With revPBE0, we obtain for Hg4S3Se3Zn2 (P3m1) (-2.25% equibiaxial strain in (0001), other strain components zero) a theoretical lowest direct band-gap energy E_dir of 1.125 eV.
Calculations on AlO3Sc (R32) with optB88-vdW (remark: doubtful: it includes the strain energy of another functional's geometry) yield an enthalpy of formation of -3.6 eV/atom.
With r²SCAN, we obtain for NbPt2 (Immm) (shear strain of +3% between the [100] and [001] directions) a mean density of states in a window of roughly ±0.2 eV centred on EF of 0.524 states/eV per atom, an average band velocity magnitude at EF of 6.414 10⁵ m/s, an elastic strain energy of 3.451 meV/atom and a tangential stress of 2.350 GPa.
Calculations on Ga2SeTe (Pm) with MS-B86bl yield an effective mass of electrons of 0.10 m₀.
With rVV10, we obtain for HfPt2SSe5 (P3m1) an elastic stiffness c33 of 36.87 GPa, an elastic stiffness c44 of 17.92 GPa and a polycrystalline Poisson's ratio ν (Hill average) of 0.243.
Calculations on AlMoV2 (Ama2) with PET-MAD-S 1.6 (machine-learned potential) yield an arithmetic mean of the Voigt and Reuss shear moduli of 76.27 GPa, a Hill-averaged Young's modulus of 198.4 GPa, a polycrystalline Poisson's ratio ν (Hill average) of 0.300, an aggregate compressional wave velocity VP of 6.373 km s⁻¹, an isotropic aggregate VS of 3.404 km s⁻¹ and a Debye temperature from elastic constants of 467.7 K.
Calculations on Cl2CrO2Sr2 (I4/mmm) with PBEsol (remark: not the ground state; without LO-TO splitting) yield a highest-frequency Γ mode without LO–TO splitting of 527 1/cm.
With evGW@r²SCAN, we obtain for CdK2O4Pb (P2/m) a theoretical lowest direct band-gap energy E_dir of 2.684 eV.
Calculations on FeRh2In (P4/mmm) (at 6 GPa) with PBEsol yield a volume of 14 Å³/atom.
Calculations on AlB4W (P6/mmm) with PBEsol yield a density ρ of 8.198 g/cm³, an average nearest-neighbor distance of 1.943 Å, a unit-cell parameter a of 2.965 Å, a cell length c of 6.761 Å and an average distance from the W site to its 12 nearest neighbors of 2.436 Å.
Calculations on K2Mg3PbP4 (C222) with r²SCAN (remark: without LO-TO splitting) yield a highest-frequency Γ mode without LO–TO splitting of 350 1/cm.
With HSE06, we obtain for Pt7Ni2 (P-31m) (+1.6% biaxial strain in the (11-20) plane) a net magnetic moment μ of 0.6 μ_B/atom.
With SCAN, we obtain for C8Mo2Ti3Zr3 (P3m1) (remark: doubtful: it includes the strain energy of another functional's geometry) an enthalpy of formation of -0.1 eV/atom.
Calculations on TaGeSe2 (P-6m2) with HSE06 yield a wavenumber of the lowest-lying optical phonon at the Brillouin zone centre (negative if imaginary) of 45.87 1/cm.
With PBEsol, we obtain for Pt4SiGe3 (Cm) a wavenumber of the lowest-lying optical phonon at the Brillouin zone centre (negative if imaginary) of 47.60 1/cm.
Calculations on PdTi5 (P4/mmm) with HSE06 yield a theoretical energy gap of 0.0 eV.
Calculations on MgCdGe4 (P2/m) with PBEsol+D3(BJ) yield a mean density of states in a window of roughly ±0.4 eV centred on EF of 0.273 states/eV per atom.
With RPA@r²SCAN, we obtain for O3Sc2 (P63/mmc) an enthalpy of formation of -3.7 eV/atom. When O3Sc2 (Mn2O3 type, Ia-3) is measured, the formation enthalpy is -1908.6 kJ/mol, or -3.9563 eV/atom (298 K).
Calculations on La3SiZn2 (Cmmm) (in the La3Zn2Ga lattice) with PBEsol yield a bulk resistivity at room temperature of 112 micro-ohm cm.
With r²SCAN, we obtain for Mg2Zn4S2TeSe3 (C2) a volume of 24 Å³/atom.
Calculations on Ge2N2O (Cmc21) (biaxial ε∥ = +1.6%, (001) plane) with PBEsol yield an elastic strain energy of 4.438 meV/atom and an average of the two in-plane principal stresses (tension taken as positive) of 3.242 GPa.
Calculations on F3KLi2 (Immm) (biaxial ε∥ = -0.8%, (010) plane) with GW (G₀W₀@HSE06) yield a theoretical lowest direct band-gap energy E_dir of 11.88 eV.
With AM05, we obtain for AgAu2Ga2Lu (P-3m1) a volume of 18 Å³/atom.
Calculations on KRhSe2 (R-3m) with r²SCAN-L yield a theoretical lowest direct band-gap energy E_dir of 1.089 eV.
Calculations on CoPSe (Pmn21) with PBEsol+DMFT yield a largest long-lived d-shell local moment in the paramagnetic state of 0.025 μ_B, a maximum equal-time d-shell moment of 1.317 μ_B and a QP mass enhancement of 1.159.
Calculations on AlY2Zn (P4/mmm) with rSCAN yield an enthalpy of formation of -0.5 eV/atom.
Calculations on HgSe2Zn (I-42d) (pressurized to 4.5 GPa) with Stillinger-Weber (force field) (remark: without LO-TO splitting) yield a highest-frequency Γ mode without LO–TO splitting of 336 1/cm.
With PBEsol, we obtain for Nowotny–Juza LiPZn (-3% equibiaxial strain in (111), other strain components zero) a wavenumber of the lowest-lying optical phonon at the Brillouin zone centre (negative if imaginary) of 250.3 1/cm.
With MACE-MPA-0 (machine-learned potential), we obtain for AlBiLaO6Sc (R3) an arithmetic mean of the Voigt and Reuss shear moduli of 73.89 GPa, a Hill-averaged Young's modulus of 189.1 GPa, an elastic stiffness c11 of 269.6 GPa, an elastic stiffness c12 of 115.1 GPa, an elastic stiffness c13 of 80.08 GPa and an elastic stiffness c33 of 213.7 GPa.
Calculations on Zn2CdSe2Te (Cmc21) with HSE06 yield a theoretical lowest direct band-gap energy E_dir of 1.941 eV.
With PBEsol, we obtain for F6GaIn2Na (R-3m) (remark: without LO-TO splitting) a highest-frequency Γ mode without LO–TO splitting of 511 1/cm.
Calculations on AlN2W (P3m1) with HSE06 (remark: without LO-TO splitting) yield a highest-frequency Γ mode without LO–TO splitting of 802 1/cm.